crystal; space group; case; method; remark; result
K2AlInTe4; I-42m; -; GGA-PBEsol; -; volume 32.1 Å³ per atom
Ga8Se5S3; -; 2D sheet; PET-MAD-S 1.6 (machine-learned potential); doubtful: the cell and its end members may not have kept one structure; energy of mixing from GaS and GaSe as such sheets 6.077 meV/atom
BiSbSe2Te; -; neutral bismuth-on-antimony antisite in a sheet, 20-atom cell; DFT-LDA; -; "calculated widest gap near the Fermi level 0.915 eV; calculated gap between filled and empty levels 0.915 eV"
Ga4AlAs5; I-4; neutral Al-on-Ga antisite, 30-atom cell, from the pure elements; GGA-PBEsol; -; defect formation energy -0.23 eV
PdNi5; -; (100) film, about 8 Å thick ({110} on the underlying cubic axes), with Mn for the outermost Ni; GGA-PBE; -; net moment 1.73 μB per atom
Cd2PCl; P3m1; 2D sheet, 3 layers; SevenNet-0+D3(BJ) (machine-learned potential); -; cleavage energy 0.25 J/m²
In; -; (001)-oriented slab, about 13 Å thick, with Sn for the outermost In; rSCAN; -; work function 4.09 eV
Ti3C2Ge; P63/mmc; tin on the germanium site, 25% Sn; GGA-PBEsol; -; "lattice constant a 3.078 Å; lattice constant c 17.92 Å; mean distance from the doped site to its 12 nearest neighbours 3.007 Å; change in volume per atom 2.021 %"